RPBE ΔSCF on r2SCAN+rVV10 geometries run on clean Ir(111) surface, C atom (in C5O5W; bonded to O and W, and to Ir of the surface; one of 2 alike) of the adsorbed product of the step W(CO)6 → W(CO)5* + CO*, surface concentration Γ = 0.98 nm⁻² (remark: its lab check passed, but had no case like this; the product may have lower forms) finished: binding energy of the C 1s photoemission line (zero at the Fermi level, calibrated using one measured line) = 285.38 eV